Calculations on the (001) face of monoclinic Ga₄SiO₈ (No. 12) (22.6-Å-thick slab) with r2SCAN+D3(BJ) (remark: doubtful: it includes the strain energy of another functional's geometry) yield a surface energy per unit area of 1.8 J m-2.

When Cu0.8Au0.2 (alloy) is measured, the mean surface energy is 1.16 J/m² (1123 K). With r2SCAN+SOC, we obtain for the (110) surface of AuCu4 (I4/m) (16.5 Å film) (remark: doubtful: it includes the strain energy of another functional's geometry) a surface energy per unit area of 1.7 J m-2.